the aqueous equilibrium [As(C2H4NO2)(OH)5]⁻ ⇌ [AsO3(C2H4NO2)]²⁻ + 2 H2O + H⁺, ligand, in any protonation state: glycinate; PBE0-D3(BJ)/SMD//B3LYP-D4 with no outer waters and a literature proton hydration energy (remark: the same calculation in ωB97M-V/SMD missed its lab check; the method's mean absolute error on like measurements is 4.1 log units); acid ionization constant (pK_a) at 25 °C: 9.7
acid dissociation [Co(C₁₀H₁₃N₂O₈)(H₂O)]⁻ ⇌ [Co(C₁₀H₁₂N₂O₈)(H₂O)]²⁻ + H⁺ in aqueous solution, ligand, in any protonation state: ethylenediaminetetraacetate; LC-ωPBE-D3(BJ)/SMD//B3LYP-D4 with no outer waters and a literature proton hydration energy (remark: the same calculation in ωB97M-V/SMD missed its lab check; the method's mean absolute error on like measurements is 4.1 log units); acid ionization constant (pK_a) at 25 °C: 5.2
the aqueous equilibrium [La(C6H4O2)(H2O)7]⁺ ⇌ [La(C6H4O2)(OH)(H2O)4] + 2 H2O + H⁺, ligand, in any protonation state: catecholate; r²SCAN-D4/SMD//B3LYP-D4 with no outer waters and a literature proton hydration energy (remark: the same calculation in ωB97M-V/SMD missed its lab check; the method's mean absolute error on like measurements is 4.0 log units); acid ionization constant (pK_a) at 25 °C: 13.6
acid dissociation [Mg(C₂H₅O₇P₂)(H₂O)₄]⁻ ⇌ [Mg(C₂H₄O₇P₂)(H₂O)₄]²⁻ + H⁺ in aqueous solution, ligand, in any protonation state: 1-hydroxyethane-1,1-diphosphonate; r²SCAN-D4/SMD//B3LYP-D4 with no outer waters and a literature proton hydration energy (remark: the same calculation in ωB97M-V/SMD missed its lab check; the method's mean absolute error on like measurements is 4.0 log units); acid ionization constant (pK_a) at 25 °C: 10.8
deprotonation of [Co(HSO₄)(H₂O)₅]²⁺ in water to give [Co(SO₄)(H₂O)₅]⁺ and H⁺, ligand, in any protonation state: sulfate; LC-ωPBE-D3(BJ)/SMD//B3LYP-D4 with no outer waters and a literature proton hydration energy (remark: the same calculation in ωB97M-V/SMD missed its lab check; the method's mean absolute error on like measurements is 4.1 log units); acid ionization constant (pK_a) at 25 °C: -9.5
the aqueous equilibrium [As(C4H3O6)(OH)3]⁻ ⇌ [As(C4H2O6)(OH)3]²⁻ + H⁺, ligand, in any protonation state: L-tartrate; r²SCAN-D4/SMD//B3LYP-D4 with 12 explicit outer waters (remark: the same calculation in ωB97M-V/SMD missed its lab check; the method's mean absolute error on like measurements is 2.6 log units); acid ionization constant (pK_a) at 25 °C: 2.0
reaction [Co(C₄H₄O₆)(H₂O)₄]⁺ ⇌ [Co(C₄H₃O₆)(H₂O)₃] + H₂O + H⁺ in aqueous solution, ligand, in any protonation state: L-tartrate; r²SCAN-D4/SMD//B3LYP-D4 with no outer waters and a literature proton hydration energy (remark: the same calculation in ωB97M-V/SMD missed its lab check; the method's mean absolute error on like measurements is 4.0 log units); acid ionization constant (pK_a) at 25 °C: -2.8
the aqueous equilibrium [FeCl3(H2O)3] ⇌ [FeCl3(OH)(H2O)]⁻ + H2O + H⁺; PBE0-D3(BJ)/SMD//B3LYP-D4 with 12 explicit outer waters (remark: the same calculation in ωB97M-V/SMD missed its lab check; the method's mean absolute error on like measurements is 2.2 log units); acid ionization constant (pK_a) at 25 °C: 4.1
deprotonation of [Ce(NO₃)(H₂O)₇]²⁺ in water to give [Ce(NO₃)(OH)(H₂O)₆]⁺ and H⁺, ligand, in any protonation state: nitrate; r²SCAN-D4/SMD//B3LYP-D4 with no outer waters and a literature proton hydration energy (remark: the same calculation in ωB97M-V/SMD missed its lab check; the method's mean absolute error on like measurements is 4.0 log units; Ce's f orbital was held fixed, which can move it by several kJ/mol); acid ionization constant (pK_a) at 25 °C: 6.9
aqueous deprotonation reaction [Sc(C₆H₄O₂)(H₂O)₄]⁺ → [Sc(C₆H₄O₂)(OH)(H₂O)₃] + H⁺, ligand, in any protonation state: catecholate; ωB97M-V/SMD//B3LYP-D4 with 12 explicit outer waters plus a DLPNO-CCSD(T) correction found without them (remark: the same calculation in ωB97M-V/SMD missed its lab check; the method's mean absolute error on like measurements is 1.9 log units); acid ionization constant (pK_a) at 25 °C: 7.8
the aqueous equilibrium [In(C2H3N3)2(H2O)4]³⁺ ⇌ [In(C2H3N3)2(OH)(H2O)3]²⁺ + H⁺, ligand, in any protonation state: 1,2,4-triazole; LC-ωPBE-D3(BJ)/SMD//B3LYP-D4 with no outer waters and a literature proton hydration energy (remark: the same calculation in ωB97M-V/SMD missed its lab check; the method's mean absolute error on like measurements is 4.1 log units); acid ionization constant (pK_a) at 25 °C: 2.0
aqueous-phase process [Y(NH₂OH)(H₂O)₇]³⁺ → [Y(NH₂O)(H₂O)₆]²⁺ + H₂O + H⁺, ligand, in any protonation state: hydroxylamine; r²SCAN-D4/SMD//B3LYP-D4 with no outer waters and a literature proton hydration energy (remark: the same calculation in ωB97M-V/SMD missed its lab check; the method's mean absolute error on like measurements is 4.0 log units); acid ionization constant (pK_a) at 25 °C: 5.6
loss of H⁺ from [Ca(C₆H₅O₂)(H₂O)₅]⁺ with uptake of H₂O, giving neutral [Ca(C₆H₄O₂)(H₂O)₆] in aqueous solution, ligand, in any protonation state: catecholate; ωB97M-V/C-PCM//B3LYP-D4 with no outer waters and a literature proton hydration energy (remark: the same calculation in ωB97M-V/SMD missed its lab check); acid ionization constant (pK_a) at 25 °C: 12.7
reaction [Cd(C₆H₅O₂)(H₂O)₄]⁺ ⇌ [Cd(C₆H₄O₂)(H₂O)₃] + H₂O + H⁺ in aqueous solution, ligand, in any protonation state: catecholate; ωB97M-V/SMD//B3LYP-D4 with 12 explicit outer waters (remark: this method missed its lab check; the method's mean absolute error on like measurements is 1.6 log units); acid ionization constant (pK_a) at 25 °C: 7.5; standard Gibbs free energy change for the reaction at 25 °C: 42.8 kJ mol⁻¹
reaction [Mn(C₄H₅O₆)(H₂O)₄]⁺ ⇌ [Mn(C₄H₄O₆)(H₂O)₃] + H₂O + H⁺ in aqueous solution, ligand, in any protonation state: L-tartrate; LC-ωPBE-D3(BJ)/SMD//B3LYP-D4 with no outer waters and a literature proton hydration energy (remark: the same calculation in ωB97M-V/SMD missed its lab check; the method's mean absolute error on like measurements is 4.1 log units); acid ionization constant (pK_a) at 25 °C: 1.1
the aqueous equilibrium [Pd(C2H3O2)(H2O)3]⁺ ⇌ [Pd(C2H3O2)(OH)(H2O)2] + H⁺, ligand, in any protonation state: acetate; ωB97M-V/SMD//B3LYP-D4 with 12 explicit outer waters plus a DLPNO-CCSD(T) correction found without them (remark: the same calculation in ωB97M-V/SMD missed its lab check; the method's mean absolute error on like measurements is 1.9 log units); acid ionization constant (pK_a) at 25 °C: 4.3
aqueous speciation reaction [Sb(C₆H₆O₇)(OH)] + H₂O = [Sb(C₆H₄O₇)(H₂O)₂]^- + H^+, ligand, in any protonation state: citrate; PBE0-D3(BJ)/SMD//B3LYP-D4 with no outer waters and a literature proton hydration energy (remark: the same calculation in ωB97M-V/SMD missed its lab check; the method's mean absolute error on like measurements is 4.1 log units); acid ionization constant (pK_a) at 25 °C: 7.2
[Zr(C₂H₅NO₂)(OH)₂(H₂O)₄]²⁺ = [Zr(C₂H₄NO₂)(OH)₂(H₂O)₃]⁺ + H₂O + H⁺ (aqueous), ligand, in any protonation state: glycinate; ωB97M-V/SMD//B3LYP-D4 with 12 explicit outer waters plus a DLPNO-CCSD(T) correction found without them (remark: the same calculation in ωB97M-V/SMD missed its lab check; the method's mean absolute error on like measurements is 1.9 log units); acid ionization constant (pK_a) at 25 °C: -0.9
the aqueous equilibrium [Ce(HO2)2(H2O)5]²⁺ ⇌ [Ce(HO2)(O2)(H2O)5]⁺ + H⁺, ligand, in any protonation state: peroxide; ωB97M-V/SMD//B3LYP-D4 with 12 explicit outer waters (remark: this method missed its lab check; the method's mean absolute error on like measurements is 1.6 log units); acid ionization constant (pK_a) at 25 °C: 0.9; standard Gibbs free energy change for the reaction at 25 °C: 5.1 kJ mol⁻¹
deprotonation of [Co(C₂H₃N₃)₂(H₂O)₄]²⁺ in water to give [Co(C₂H₂N₃)(C₂H₃N₃)(H₂O)₄]⁺ and H⁺, ligand, in any protonation state: 1,2,4-triazole; ωB97M-V/SMD//B3LYP-D4 with 12 explicit outer waters (remark: this method missed its lab check; the method's mean absolute error on like measurements is 1.6 log units); acid ionization constant (pK_a) at 25 °C: 8.4; standard Gibbs free energy change for the reaction at 25 °C: 48.0 kJ mol⁻¹
aqueous acid–base equilibrium [Mg(C₆H₄O₂)(H₂O)₄] ⇌ [Mg(C₆H₄O₂)(OH)(H₂O)₂]⁻ + H⁺ + H₂O, ligand, in any protonation state: catecholate; ωB97M-V/C-PCM//B3LYP-D4 with no outer waters and a literature proton hydration energy (remark: the same calculation in ωB97M-V/SMD missed its lab check); acid ionization constant (pK_a) at 25 °C: 14.5
solution-phase ionization [TaO(C₂H₄NO₂)(OH)₃]⁻ + H₂O ⇄ [TaO(C₂H₄NO₂)(OH)₄]²⁻ + H⁺ (solvent: water), ligand, in any protonation state: glycinate; r²SCAN-D4/SMD//B3LYP-D4 with no outer waters and a literature proton hydration energy (remark: the same calculation in ωB97M-V/SMD missed its lab check; the method's mean absolute error on like measurements is 4.0 log units); acid ionization constant (pK_a) at 25 °C: 16.1
the aqueous equilibrium [WO2(C2H4O2)2(OH)2] ⇌ [WO2(C2H3O2)2(OH)(H2O)]⁻ + H⁺, ligand, in any protonation state: acetate; ωB97M-V/C-PCM//B3LYP-D4 with no outer waters and a literature proton hydration energy (remark: the same calculation in ωB97M-V/SMD missed its lab check); acid ionization constant (pK_a) at 25 °C: -0.2
the aqueous equilibrium [La(C6H6O7)(H2O)7]⁺ ⇌ [La(C6H5O7)(H2O)6] + H2O + H⁺, ligand, in any protonation state: citrate; r²SCAN-D4/SMD//B3LYP-D4 with 12 explicit outer waters (remark: the same calculation in ωB97M-V/SMD missed its lab check; the method's mean absolute error on like measurements is 2.6 log units); acid ionization constant (pK_a) at 25 °C: -1.7
dissociation of aqueous [WO(H₂PO₄)₂(OH)₂(H₂O)] into H⁺ and [WO₂(H₂PO₄)₂(OH)(H₂O)]⁻, ligand, in any protonation state: phosphate; r²SCAN-D4/SMD//B3LYP-D4 with no outer waters and a literature proton hydration energy (remark: the same calculation in ωB97M-V/SMD missed its lab check; the method's mean absolute error on like measurements is 4.0 log units); acid ionization constant (pK_a) at 25 °C: -4.3
the aqueous equilibrium [Zr(H3SiO4)2(OH)2(H2O)3] ⇌ [Zr(H3SiO4)2(OH)3(H2O)]⁻ + H2O + H⁺, ligand, in any protonation state: silicate; LC-ωPBE-D3(BJ)/SMD//B3LYP-D4 with no outer waters and a literature proton hydration energy (remark: the same calculation in ωB97M-V/SMD missed its lab check; the method's mean absolute error on like measurements is 4.1 log units); acid ionization constant (pK_a) at 25 °C: 5.3
aqueous acid–base equilibrium [Ca(C₃H₂O₄)(H₂O)₇] ⇌ [Ca(C₃H₂O₄)(OH)(H₂O)₅]⁻ + H⁺ + H₂O, ligand, in any protonation state: malonate; PBE0-D3(BJ)/SMD//B3LYP-D4 with 12 explicit outer waters (remark: the same calculation in ωB97M-V/SMD missed its lab check; the method's mean absolute error on like measurements is 2.2 log units); acid ionization constant (pK_a) at 25 °C: 10.5
[Hg(C₂H₃N₃)(H₂O)₅]²⁺ = [Hg(C₂H₃N₃)(OH)(H₂O)]⁺ + 3 H₂O + H⁺ (aqueous), ligand, in any protonation state: 1,2,4-triazole; ωB97M-V/SMD//B3LYP-D4 with no outer waters and a literature proton hydration energy (remark: this method missed its lab check; the method's mean absolute error on like measurements is 4.1 log units); acid ionization constant (pK_a) at 25 °C: -5.5; standard Gibbs free energy change for the reaction at 25 °C: -31.4 kJ mol⁻¹
the aqueous equilibrium [Ta(C6H4O2)2(OH)(H2O)2] ⇌ [Ta(C6H4O2)2(OH)2]⁻ + H2O + H⁺, ligand, in any protonation state: catecholate; LC-ωPBE-D3(BJ)/SMD//B3LYP-D4 with no outer waters and a literature proton hydration energy (remark: the same calculation in ωB97M-V/SMD missed its lab check; the method's mean absolute error on like measurements is 4.1 log units); acid ionization constant (pK_a) at 25 °C: -2.9
the aqueous equilibrium [CeF2(H2O)7]²⁺ ⇌ [CeF2(OH)(H2O)5]⁺ + H2O + H⁺; LC-ωPBE-D3(BJ)/SMD//B3LYP-D4 with no outer waters and a literature proton hydration energy (remark: the same calculation in ωB97M-V/SMD missed its lab check; the method's mean absolute error on like measurements is 4.1 log units); acid ionization constant (pK_a) at 25 °C: -2.1
dissociation of aqueous [Cd(C₂O₄)(H₂O)₄] into H⁺ and [Cd(C₂O₄)(OH)(H₂O)₃]⁻, ligand, in any protonation state: oxalate; r²SCAN-D4/SMD//B3LYP-D4 with 12 explicit outer waters (remark: the same calculation in ωB97M-V/SMD missed its lab check; the method's mean absolute error on like measurements is 2.6 log units); acid ionization constant (pK_a) at 25 °C: 8.9
aqueous deprotonation reaction [Mg(C₂H₇O₇P₂)(H₂O)₄]⁺ → [Mg(C₂H₆O₇P₂)(H₂O)₄] + H⁺, ligand, in any protonation state: 1-hydroxyethane-1,1-diphosphonate; ωB97M-V/C-PCM//B3LYP-D4 with no outer waters and a literature proton hydration energy (remark: the same calculation in ωB97M-V/SMD missed its lab check); acid ionization constant (pK_a) at 25 °C: -1.3